## BaCuSeF in P4/nmm
PBE0 results
calculated E_g (direct): 3.188 eV
expt.: band gap = 3.0 eV (298 K, bulk sample, undoped)

## PbCaSb4O12 in P-31m, +2% uniaxial deformation along [1-100]
PET-MAD-S 1.6 (machine-learned potential) results
V/N: 14.2 Å³ per atom

## TaSi3C2Ge2 in Cmm2
PET-MAD-S 1.6 (machine-learned potential) results
remark: without LO-TO splitting
highest Γ-point phonon frequency: 782 1/cm

## BaTiO3 in Amm2, +2.4% biaxial strain in the (100) plane, other dimensions held
HSE results
calculated E_g: 4.10 eV
expt.: BaTiO3 (P4mm): band gap = 3.3 eV (n-type)

## Nb2CN in Pmm2, ε_biax = -1% in the (100) plane
r²SCAN results
V/N: 11.0 Å³ per atom

## RhCo3 in P21/m, -4.5% biaxial strain in the (100) plane
LDA results
unit-cell edge length a: 6.157 Å
cell parameter along the b axis: 2.414 Å
length of lattice vector c: 5.634 Å
density: 11.11 g/cm³
⟨d_NN⟩: 2.361 Å
shortest Rh–X distance (X in the first shell): 2.375 Å

## TaHfSe2S2, two-dimensional crystal
PW91 results
DOS within ~0.2 eV of E_F: 0.336 states/eV per atom

## Nb2S2TeSe in R3m
rev-vdW-DF2 results
DOS within ~0.4 eV of E_F: 0.757 states/eV per atom

## 2H-WSe2 in P63/mmc, -4.5% uniaxial strain along [0001]
PBE+D3(BJ) results
unit-cell edge length a: 3.293 Å
length of lattice vector c: 12.21 Å
density: 9.896 g/cm³
⟨d_NN⟩: 2.530 Å
shortest W–X distance (X in the first shell): 2.530 Å
first-shell W bond distance (max.): 2.530 Å
expt.: unstrained WSe2 (2H, P63/mmc): a = 3.282, c = 12.937 Å; unstrained WSe2 (hexagonal, P63/mmc): density = 9 g/cm³

## LiTaO3 in P4/mbm
GGA-PBEsol results
frequency of the lowest Γ-point optical mode (negative values denote imaginary frequencies): -194.6 1/cm
mean clamped-ion dielectric constant: 5.463
expt.: LiTaO3 (R3c): electronic permittivity = 4.73 (single crystal, at 500 nm, in the basal plane, square of index near 500 nm, not long-wavelength limit)

## Co2CuAl in Pmmm, on the lattice of Ta2CuAl
WC results
remark: doubtful
average electron speed at the Fermi level: 2.476 10⁵ m/s

## KLaSn2O6 in P4/mmm, +3% uniaxial deformation along [001]
GGA-PBEsol results
V/N: 13.6 Å³ per atom

## InBN2 in C2/m
r²SCAN results
remark: doubtful: it includes the strain energy of another functional's geometry
formation enthalpy: -0.08 eV atom⁻¹

## wurtzite ZnS, +1% uniaxial deformation along [0001]
GGA-PBE results
mean ε_trans: -0.228 %

## As2Se3 in C2/m
PBEsol+D3 results
calculated E_g (direct): 0.455 eV
expt.: As2Se3 (phase not stated): smallest direct gap = 2.0 eV (single crystal, 300 K, optical absorption)

## GaTe, two-dimensional crystal
GGA-PBE results
electron affinity (EA): 3.74 eV

## CuSn5O6 in P4mm, ε_biax = -1.2% in the (001) plane
LDA results
DOS within ~0.4 eV of E_F: 0.141 states/eV per atom
strain-induced change in total energy: 2.932 meV per atom
mean biaxial stress (tension positive): -2.577 GPa

## chalcopyrite MgSiP2, ε_biax = +1.5% in the (001) plane
LDA results
electron band mass: 0.36 m₀

## ZrN in P63/mmc, +1% uniaxial deformation along [0001]
r²SCAN results
frequency of the lowest Γ-point optical mode (negative values denote imaginary frequencies): 170.8 1/cm

## Bi2PbHfO6 in Pmm2
MACE-MPA-0 (machine-learned potential) results
V/N: 18.4 Å³ per atom

## ScAlO3 in R32
r²SCAN0 results
calculated E_g (direct): 7.647 eV

## ZrSnS4 in P-4m2
GGA-PBE results
frequency of the lowest Γ-point optical mode (negative values denote imaginary frequencies): 54.19 1/cm

## Mg5Zn2Se7 in Immm
r²SCAN results
electron band mass: 0.40 m₀

## Ga3AlP2As2 in Pm, +1.6% biaxial strain in the (001) plane, other dimensions held
GGA-PBE results
⟨d_NN⟩: 2.426 Å
shortest P–X distance (X in the first shell): 2.397 Å
first-shell P bond distance (max.): 2.443 Å

## RhCo in Imma
RPBE results
DOS within ~0.4 eV of E_F: 1.431 states/eV per atom
spin polarization ratio near the Fermi energy: -26.10 %
maximum site-projected spin moment: 1.872 μB

## MoPdGe in P4/nmm
GGA-PBE results
remark: without LO-TO splitting
highest Γ-point phonon frequency: 212 1/cm

## Sn2HfGeSi2N8 in Pm, ε_biax = -0.8% in the (001) plane
LDA results
electron band mass: 0.33 m₀

## zinc-blende GaAs in F-43m
PET-MAD-S 1.6 (machine-learned potential) results
hardness (Vickers, empirical estimate): 6.155 GPa
longitudinal wave velocity of the polycrystalline aggregate: 4.718 km/s
v_t (polycrystal): 2.784 km/s
θ_D^el: 323.7 K
expt.: Knoop hardness = 750 kgf/mm² (cubic, 298 K), longitudinal speed of sound = 5.2 km/s (cubic), transverse speed of sound = 3.35 km/s (single crystal, 300 K, piezoelectrically active shear mode), Debye temperature = 360 K (effective value at 300 K)

## LaLuAl2O6 in R32
GGA-PBE results
remark: doubtful
average distance from the Lu site to its 3 nearest neighbors: 2.239 Å

## AuMg3 in P-6m2
WC results
formation enthalpy: -0.20 eV atom⁻¹

## Ba3In2O6 in I4/mmm, -2.4% biaxial strain in the (100) plane, other dimensions held
GGA-PBE results
electron band mass: 0.33 m₀

## CuInO2 in P63/mmc, in the CuGaO2 lattice
HSEsol results
calculated E_g (direct): 3.388 eV